| crystal | system | functional | remark | surface energy (mean of both faces, relative to the crystal and free NH3 at 0 K) [J m⁻²] | E_rel w.r.t. monoclinic P21/c bulk and NH₃(g) at 0 K [meV per cation] | E − E_min (E_min: lowest energy found for this film) [meV per cation] |
|---|---|---|---|---|---|---|
| unsupported 8-cation-layer Hf₀.₅Zr₀.₅O₂ (112) slab cleaved from the tetragonal P42/nmc phase | indices in the a, b, c = 3.6, 3.6, 5.2 Å setting, Hf/Zr alternating plane by plane, after adsorption of 1 NH₃ per side per 37 Å² cell | r2SCAN+rVV10 | not checked against measurements; it may have no barrier to the lower form; only metastable | 1.2 | 441.9 | 38 |